| crystal | symmetry | case | experimental value | functional | remark | result |
|---|---|---|---|---|---|---|
| InAu<sub>2</sub>Ti | P4/mmm | - | - | PBEsol | - | electronic density of states near the Fermi level (within about 0.2 eV) 0.584 states/eV per atom; avg. Fermi velocity v<sub>F</sub> 5.325 10⁵ m/s; spin polarization P close to the Fermi level 6.92 %; maximum atom-resolved spin moment 0.621 Bohr magnetons |
| Pd<sub>8</sub>Mn | I4/mmm | ferromagnetically ordered | - | HSE06 | doubtful | ΔH<sub>f</sub> -0.30 eV/atom |
| Co<sub>3</sub>Ti<sub>3</sub>Ge<sub>2</sub>Si | P-62m | - | - | SCAN | doubtful: it includes the strain energy of another functional's geometry | ΔH<sub>f</sub> -0.69 eV/atom |
| AuNi<sub>4</sub>Ti | F-43m | pressurized to 5 GPa | - | PBEsol | - | electronic density of states near the Fermi level (within about 0.2 eV) 0.627 states/eV per atom |
| VTi<sub>2</sub>HfO<sub>8</sub> | C222 | (100) plane strained biaxially by -0.8% | - | HSE06 | - | calculated band-gap energy 2.51 eV |
| Hf3CoNi2Si3 | P3m1 | - | - | PBEsol | - | cell volume per atom 15.9 Å^3/atom |
| Sn<sub>2</sub>Ag<sub>5</sub> | P-1 | - | - | PET-MAD-S 1.6 (machine-learned potential) | - | compression modulus 71 GPa |
| NbYSe<sub>4</sub> | C2/c | (100) plane strained biaxially by +2.25% | - | r2SCAN | - | lattice parameter a 8.144 Å; b-axis lattice constant 14.47 Å; unit-cell edge length c 6.584 Å; ρ 5.386 g/cm³; nearest-neighbor distance averaged over all atoms 2.584 Å; min. Se–1NN distance 2.451 Å |
| SrPd5 | F-43m | - | SrPd5 (Cu5Ca type, P6/mmm): density = 9.266 g/cm³ | PBEsol | - | lattice parameter a 7.485 Å; ρ 9.817 g/cm³; nearest-neighbor distance averaged over all atoms 2.789 Å |
| VCrB2 | Amm2 | - | - | PBEsol | - | cell volume per atom 8.5 Å^3/atom |
| Mn<sub>4</sub>WTi<sub>5</sub> | P4/mmm | pressurized to 8 GPa | - | r2SCAN | - | electronic density of states near the Fermi level (within about 0.2 eV) 1.042 states/eV per atom |
| GeH<sub>3</sub>Cl | Cmc2<sub>1</sub> | in the SiH<sub>3</sub>Cl lattice | - | DD-RSH-CAM | - | calculated lowest direct band-gap energy E<sub>dir</sub> 8.448 eV |
| ZnCu<sub>2</sub>LiSc<sub>4</sub> | R-3m | - | - | LDA | - | ΔH<sub>f</sub> -0.16 eV/atom |
| NiCu<sub>4</sub>Pt<sub>2</sub>Rh | I4/mmm | - | - | PET-OMat-S (machine-learned potential) | - | cell volume per atom 13.1 Å^3/atom |
| NbTa<sub>4</sub>CrB<sub>6</sub> | P2/m | in the CrTa<sub>4</sub>NbC<sub>6</sub> lattice | - | PET-OMat-S (machine-learned potential) | - | compression modulus 325 GPa |
| Ga2Al2BSb5 | R3m | - | - | PET-OMAD-S (machine-learned potential) | - | compression modulus 55 GPa |